Computed values

GeSiO4 (P21/c), (010) surface, 4.4 Å film / GGA-PBEsol / theoretical smallest direct gap: 2.998 eV
cubic Ti3InN4 (No. 221), substitutional O impurity at the N site (next to 6 Ti), 1 out of 16 / GGA-PBEsol / substitution energy: -2.04 eV
trigonal ordered ZnS0.25Se0.25Te0.5 (No. 156) / Stillinger-Weber (force field) / bulk modulus: 86 GPa
trigonal Zn3SeTe2 (No. 156), neutral interstitial Se, relative to the pure elements, supercell of 24 atoms / WC (remark: doubtful: it includes the strain energy of another functional's geometry) / defect formation energy: 1.42 eV